Calculated properties

Compound, Symmetry, System, Functional, Remark, Result
pyrochlore Sm2Ti2O7, -, -, r2SCAN meta-GGA, 4f moments left out, net magnetization 0.00 μB/atom
Cs4Bi5Te10, "R-3m, #166", -, r2SCAN meta-GGA, the magnetic order is undecided, site magnetic moment (max.) 0.17 μ_B; saturation magnetization 0.01 T; modulus of the electron spin polarization P(EF) 43 %; energy by which FM order is favored over the best competing order 0.0 meV per magnetic atom
Fe5AlSi4, "Cmmm, #65", -, r2SCAN meta-GGA, -, net magnetization 0.00 μB/atom
NaSrRhSi, "P4/nmm, #129", -, r²SCAN+rVV10, -, net magnetization 0.00 μB/atom
Ni4SiP, "Pmc2_1, #26", -, r2SCAN meta-GGA, -, formation enthalpy -0.49 eV/atom
OsAl12, "Im-3, #204", (211)-oriented surface, r2SCAN meta-GGA, -, work function Φ 4.15 eV
Nb8AsSe, "P2_1/m, #11", -, r2SCAN meta-GGA, -, weighted surface energy γ̄ (Wulff shape) 1.24 J/m^2; percentage area of the main crystallographic form in the equilibrium habit 54 %; flatness of the equilibrium crystal shape 2.3; elongation of the equilibrium crystal shape 1.12; sphericity of the equilibrium crystal shape 0.79; formation energy E_f of 5 nm NPs -0.139 eV/atom
⅔ CH3 + ⅓ NH2 on Ge(111) at +0.5% strain, -, -, VASP (PBE), counted from the hydrogen-terminated face, Δ(surface stress) -0.253 N/m